Simulation summary

* calcium rhodium phosphide (Ca2Rh3P) (R-3m): DFT (r2SCAN) near-Fermi-level density of states (DOS, window half-width ≈ 0.2 eV) 0.469 states/eV per atom, direction-averaged Drude plasma frequency 4.125 eV, unscreened plasma energy in the basal plane 3.836 eV, c-axis Drude plasma frequency 4.651 eV, orientation-averaged ρλ product 14.53 10⁻¹⁶ Ω m², ab-plane ρ × λ 15.75 10⁻¹⁶ Ω m²
* calcium manganese arsenide (CaMn2As2) (P-3m1), +1% biaxial strain in the (0001) plane: MS2 (remark: not the ground state; doubtful: the run may have ended in a false, metastable or unconverged electronic or spin state) near-Fermi-level density of states (DOS, window half-width ≈ 0.2 eV) 0.988 states/eV per atom, spin polarization near the Fermi level -17.50 %, maximum local spin moment 2.046 μ_B
* Ni-Pt-Fe compound NiPt5Fe2 (I4/mmm): HSEsol near-Fermi-level density of states (DOS, window half-width ≈ 0.2 eV) 0.352 states/eV per atom, spin polarization near the Fermi level -34.73 %, maximum local spin moment 3.778 μ_B
* ordered Sr1.5Ca0.5Cu (P4/mmm): DFT (PBEsol) near-Fermi-level density of states (DOS, window half-width ≈ 0.2 eV) 0.945 states/eV per atom, Voigt–Reuss–Hill shear modulus 14.41 GPa, aggregate Young's modulus Y (VRH) 36.01 GPa, elastic stiffness coefficient c11 50.81 GPa, elastic stiffness coefficient c12 8.86 GPa, elastic stiffness coefficient c13 13.38 GPa
* Ti4AuC2Sb (P-6m2): DFT (PBEsol) near-Fermi-level density of states (DOS, window half-width ≈ 0.2 eV) 0.606 states/eV per atom, Voigt–Reuss–Hill shear modulus 64.45 GPa, aggregate Young's modulus Y (VRH) 170.8 GPa, elastic stiffness coefficient c11 253.1 GPa, elastic stiffness coefficient c12 129.0 GPa, elastic stiffness coefficient c13 102.8 GPa
* Zn-Ag compound Zn5Ag (P4/mmm): DFT (PBEsol) near-Fermi-level density of states (DOS, window half-width ≈ 0.2 eV) 0.314 states/eV per atom
* scandium oxide (Sc6O) (P-31m), at 1 GPa: SCAN+rVV10 near-Fermi-level density of states (DOS, window half-width ≈ 0.2 eV) 1.410 states/eV per atom
* Hf3VCN3 (Pmmm), on the lattice of Hf3TiCN3: SCAN+rVV10 (remark: doubtful: the run may have ended in a false, metastable or unconverged electronic or spin state) near-Fermi-level density of states (DOS, window half-width ≈ 0.2 eV) 0.468 states/eV per atom, maximum local spin moment 0.042 μ_B
* lead silicide (PbSi3) (P-6m2): hybrid DFT (HSE06) near-Fermi-level density of states (DOS, window half-width ≈ 0.2 eV) 0.123 states/eV per atom
* MgZnGaAl2 (I4mm): SCAN near-Fermi-level density of states (DOS, window half-width ≈ 0.2 eV) 0.222 states/eV per atom
* LiBa2NS (P4/mmm): DFT (r2SCAN) near-Fermi-level density of states (DOS, window half-width ≈ 0.2 eV) 0.088 states/eV per atom
* Pt-Cd compound Pt5Cd (C2/m), on the lattice of Pt5Zn: DFT (PBEsol) near-Fermi-level density of states (DOS, window half-width ≈ 0.2 eV) 1.008 states/eV per atom
* NbMo2Se2Te4 (P3m1), at 1.5 GPa: r²SCAN+SOC near-Fermi-level density of states (DOS, window half-width ≈ 0.2 eV) 0.459 states/eV per atom
* Ti3NbC2N2 (P4mm), on the lattice of Ti3VC2N2: hybrid DFT (HSE06) near-Fermi-level density of states (DOS, window half-width ≈ 0.2 eV) 0.277 states/eV per atom
* dinickel boride (Ni2B) (I4/mcm), -1.2% uniaxial strain along [001]: OFR2 near-Fermi-level density of states (DOS, window half-width ≈ 0.2 eV) 0.619 states/eV per atom, E_strained − E_unstrained 1.202 meV atom⁻¹, uniaxial stress σ (positive in tension) -3.550 GPa
* In3GaPSb3 (R3m), at 0.5 GPa: r²SCAN+D4 near-Fermi-level density of states (DOS, window half-width ≈ 0.2 eV) 0.030 states/eV per atom
* ordered TiS0.5Se1.5 (Pm), +1.5% uniaxial strain along [100]: BEEF-vdW near-Fermi-level density of states (DOS, window half-width ≈ 0.2 eV) 0.249 states/eV per atom, E_strained − E_unstrained 0.002 meV atom⁻¹, uniaxial stress σ (positive in tension) 0.168 GPa
* Cu2CdPbSTe3 (Cm), on the lattice of Cu2CdGeSTe3: DFT (PBEsol) near-Fermi-level density of states (DOS, window half-width ≈ 0.2 eV) 0.160 states/eV per atom
* Cu2CdVS2Se2 (Fmm2), on the lattice of Cu2CdSnS2Se2: WC near-Fermi-level density of states (DOS, window half-width ≈ 0.2 eV) 0.406 states/eV per atom, spin polarization near the Fermi level 99.66 %, maximum local spin moment 1.298 μ_B
* Pd6Ge2S (P-62m): MS2 near-Fermi-level density of states (DOS, window half-width ≈ 0.2 eV) 0.372 states/eV per atom
* Ta-W-Ti compound Ta2WTi3 (Amm2), on the lattice of Ta2WMo3: vdW-DF3-opt2 near-Fermi-level density of states (DOS, window half-width ≈ 0.2 eV) 1.432 states/eV per atom
* titanium ruthenium molybdenum carbide (Ti2RuMoC4) (P2/m): LAK near-Fermi-level density of states (DOS, window half-width ≈ 0.2 eV) 0.274 states/eV per atom
* Pt3Pd (I4/mmm), +1.5% biaxial strain in the (001) plane: DFT (PBEsol) near-Fermi-level density of states (DOS, window half-width ≈ 0.2 eV) 1.769 states/eV per atom, Fermi velocity averaged over the Fermi surface 3.056 10⁵ m/s, E_strained − E_unstrained 4.109 meV atom⁻¹, average in-plane stress (tensile positive) 2.894 GPa
* Cu5Mg (R32): r²SCAN+SOC near-Fermi-level density of states (DOS, window half-width ≈ 0.2 eV) 0.289 states/eV per atom
* ScNiSn (F-43m): hybrid DFT (HSE06) near-Fermi-level density of states (DOS, window half-width ≈ 0.2 eV) 0.725 states/eV per atom, Fermi velocity averaged over the Fermi surface 4.374 10⁵ m/s
* Fe-Pt compound Fe4Pt5 (I4/mmm): hybrid DFT (HSE06) near-Fermi-level density of states (DOS, window half-width ≈ 0.2 eV) 0.222 states/eV per atom, spin polarization near the Fermi level -22.41 %, maximum local spin moment 3.597 μ_B
* Y3As2Bi (P-3m1): hybrid DFT (HSE06) near-Fermi-level density of states (DOS, window half-width ≈ 0.2 eV) 0.137 states/eV per atom
* WAlO4 (Cmmm), +3.6% biaxial strain in the (010) plane: DFT (PBEsol) near-Fermi-level density of states (DOS, window half-width ≈ 0.2 eV) 0.233 states/eV per atom, E_strained − E_unstrained 43.33 meV atom⁻¹, average in-plane stress (tensile positive) 17.93 GPa
* chromium nitride (Cr3N) (P6_322), -1.5% biaxial strain in the (0001) plane: hybrid DFT (HSE06) near-Fermi-level density of states (DOS, window half-width ≈ 0.2 eV) 0.596 states/eV per atom, E_strained − E_unstrained 6.926 meV atom⁻¹, average in-plane stress (tensile positive) -8.450 GPa
* Ni-Au-In compound Ni4AuIn3 (P4/mmm): OFR2 near-Fermi-level density of states (DOS, window half-width ≈ 0.2 eV) 0.536 states/eV per atom
* nickel diphosphide (NiP2) (Pnnm): revTPSS near-Fermi-level density of states (DOS, window half-width ≈ 0.2 eV) 0.258 states/eV per atom
* Ta2VGeSi5 (C2): rVV10 near-Fermi-level density of states (DOS, window half-width ≈ 0.2 eV) 0.415 states/eV per atom